First-principles data

1. CuGaTiTe3 in P21/m, no. 11: r2SCAN+rVV10 states at Fermi level with spin-orbit coupling 0.11 per eV per atom
2. BaNi6B4 in P-3m1: DFT-r2SCAN mean interband ε2 from 800 to 2500 nm 27
3. C6H14Mn2N2O10P2 in P21/c, no. 14: r2SCAN+rVV10 shifted to the HSE06 gap refractive index at 589 nm (at 36° from c) 1.62, refractive index at 589 nm (along b) 1.62, refractive index at 589 nm (at 27° from a) 1.70
4. Y6Rh2Ag in Immm, no. 71: DFT-r2SCAN mean Bader basin volume (Y) 21.5 Å³, mean Bader basin volume (Rh) 31.6 Å³, mean Bader basin volume (Ag) 39.5 Å³
5. BaZrNb2O8 in P-3m1, no. 164: DFT-r2SCAN mean Bader basin volume (Ba) 25.5 Å³, mean Bader basin volume (Zr) 10.1 Å³, mean Bader basin volume (Nb) 12.0 Å³, mean Bader basin volume (O) 18.9 Å³
6. Ac2GeF8 in C2, no. 5: DFT-r2SCAN nearest neighbours (Ge–F) 1.93 Å, nearest neighbours (Ac–F) 2.45 Å
7. MoFe4Ni in F-43m: DFT-r2SCAN mean Bader charge (Mo) 0.55 e, mean Bader charge (Fe) -0.09 e, mean Bader charge (Ni) -0.20 e
8. TiTaCo in Fmmm, no. 69: DFT-r2SCAN Curie temperature 73 K, mean field temperature 95 K, Curie Weiss temperature 95 K, magnon bandwidth 353 meV
9. Sc5ZnIn4 in P4/mmm, no. 123: DFT-r2SCAN formation energy -0.5 eV per atom
10. Pd9GaSn2 in I4mm, no. 107: DFT-r2SCAN elastic constant (C11) 213 GPa, elastic constant (C12) 148 GPa, elastic constant (C13) 147 GPa, elastic constant (C33) 214 GPa, elastic constant (C44) 63.6 GPa, elastic constant (C66) 62.7 GPa
11. FeCoNiIr in Pmmm: DFT-r2SCAN mean Bader charge (Fe) 0.63 e, mean Bader charge (Co) 0.26 e, mean Bader charge (Ni) -0.03 e, mean Bader charge (Ir) -0.86 e
12. C18H16Cl2N4Pd in P-1, no. 2: r2SCAN+rVV10 nearest neighbours (H–C) 1.07 Å, nearest neighbours (N–C) 1.32 Å, nearest neighbours (C–C) 1.36 Å, nearest neighbours (N–Pd) 2.01 Å, nearest neighbours (Pd–Cl) 2.31 Å
13. PbCu2MnCl6 in R-3: r2SCAN+U sizes of spin moments (with spin-orbit coupling, Mn) 4.49 μB
14. IrNb3(PO4)6 in R3, no. 146: DFT-r2SCAN mean Bader charge (Ir) 1.75 e, mean Bader charge (Nb) 3.03 e, mean Bader charge (P) 3.91 e, mean Bader charge (O) -1.43 e
15. Y2FePt3Ge4 in P-4m2, no. 115: DFT-r2SCAN calculated band gap 0.0 eV
16. Sc4PdIn12 in Im-3m, no. 229: DFT-r2SCAN unscreened plasma energy of free electrons 3.03 eV, lowest plasmon 12.24 eV, plasmonic quality −ε1/ε2 at 633 nm 0.24, sunlight absorbed by an opaque piece 34 %, daylight through a 10 nm film 17 %, mean interband ε2 from 800 to 2500 nm 57
17. HfPtAu2 in Pmmn: DFT-r2SCAN mean Bader charge (Hf) 1.98 e, mean Bader charge (Pt) -0.90 e, mean Bader charge (Au) -0.54 e
18. CuS3O9 in Cc, no. 9: DFT-r2SCAN largest spin moment within a sphere 0.72 μB, best other order less best altermagnet -1.3 meV per magnetic atom
19. SnOF2 in P21, no. 4: DFT-r2SCAN elastic constant (C44) 39.4 GPa, elastic constant (C55) 38.3 GPa, elastic constant (C66) 71.5 GPa, elastic constant (C15) 15.6 GPa, elastic constant (C25) 18.5 GPa, elastic constant (C35) 24.7 GPa
20. Mg9Ni4In11 in Cmmm, no. 65: DFT-r2SCAN resistivity times mean free path along worst axis 21.0 ×10⁻¹⁶ Ω m²
21. CaLaAsTe in R3m, no. 160: r2SCAN+rVV10 quadrupole coupling size (La) 9.84 MHz, highest NQR line (La) 2.11 MHz, field gradient Vzz (As) 1.71 ×10²¹ V/m², field gradient's asymmetry (As) 0.00, quadrupole coupling size (As) 12.8 MHz, highest NQR line (As) 6.42 MHz
22. Nb6W5Mn in Immm: DFT-r2SCAN plasma frequency 4.69 eV, rms Fermi velocity 4.84 ×10⁵ m/s, resistivity times mean free path 11.9 ×10⁻¹⁶ Ω m², lowest plasma frequency 3.43 eV, highest plasma frequency 5.80 eV, resistivity times mean free path along best axis 8.25 ×10⁻¹⁶ Ω m²
23. LaPt2Cu3 in Cmmm, no. 65: DFT-r2SCAN formation energy -0.6 eV per atom
24. Sr3CaN2Cl2 in Cm, no. 8: DFT-r2SCAN electron density of states mass 1.2 m_e, effective density of conduction states at 300 K 3.3e+19 per cm³, distance to the next conduction band 0.49 eV, hole mass 14 m_e, hole density of states mass 16 m_e, effective density of valence states at 300 K 1.7e+21 per cm³